copper fluoride (CuF3) (C2/m)
functional: vdW-DF-C09
remark: doubtful: the run may have ended in a false, metastable or unconverged electronic or spin state
net magnetic moment: 0.0 μB per atom

sodium lanthanum tantalum oxide (NaLa2TaO6) (P21/c), -1.5% biaxial strain in the (001) plane
functional: M06-HF
calculated smallest direct gap: 12.85 eV

intermetallic V2MoSn (Ama2), +1.5% biaxial strain in the (010) plane, other dimensions held
functional: BEEF-vdW
remark: doubtful: the average over energy may be far from the value at the Fermi level itself, and can even change the other way
density of states within about 0.2 eV of the Fermi level: 0.675 states/eV per atom

intermetallic Mo2RhNi (Pmmn)
functional: MACE-MPA-0 (machine-learned potential)
shear modulus (Hill average): 87.15 GPa
Young's modulus (Hill average): 234.3 GPa
Poisson's ratio (Hill average): 0.344
longitudinal speed of sound in a polycrystal: 5.926 km/s
transverse speed of sound in a polycrystal: 2.889 km/s
elastic Debye temperature: 400.4 K